Simulation summary

We ran rev-vdW-DF2 on H2 adsorbed on Mo(321) precovered with 13.5 H per nm² (1.11 nm² cell) (remark: this method missed its lab check on clean surfaces; it may split as it lands) and found that its change in adsorption energy from the clean surface (positive if weaker) is 0.23 eV. We ran r²SCAN+rVV10//rev-vdW-DF2 on CH3 on ethylbenzene-modified Ru(0001) (1.3 ethylbenzene molecules nm⁻²) (1.59 nm² cell, PhEt: ethylbenzene) (remark: the same calculation in rev-vdW-DF2 missed its lab check on clean surfaces; the clean surface's cell may differ in width) and found that its change in adsorption energy from the clean surface (positive if weaker) is 0.20 eV. We ran rev-vdW-DF2 on HCO adsorbed on the (111) face of iridium after preadsorption of 1.9 C5H4CH3 groups per nm² (1.61 nm² cell) (remark: this method missed its lab check on clean surfaces; the clean surface's cell may differ in width) and found that its change in adsorption energy from the clean surface (positive if weaker) is 0.09 eV. We ran optB88-vdW//rev-vdW-DF2 on O-precovered Rh(111) (9.9 O per nm²) with adsorbed O2 (1.01 nm² cell) (remark: the same calculation in rev-vdW-DF2 missed its lab check on clean surfaces; the layer rearranges into a higher form than its reference, and a lower one may exist; an adsorbed state may be short-lived; the search may have missed a lower arrangement of the layer) and found that its change in adsorption energy from the clean surface (positive if weaker) is 1.30 eV.